Simulation summary

Crystal & System & Theory & Remark & pKa value at 25 °C \\
\hline
protolytic equilibrium [RuO(O$_{2}$)(OH)$_{2}$(H$_{2}$O)] ⇌ [RuO(O$_{2}$)(OH)$_{3}$]⁻ + H⁺ in aqueous medium & ligand, in any protonation state: peroxide & PBE0-D3(BJ)/SMD//B3LYP-D4 with 12 explicit outer waters & the same calculation in ωB97M-V/SMD missed its lab check; the method's mean absolute error on like measurements is 2.2 log units; a ligand is largely a radical, so the oxidation state is only formal & 8.5 \\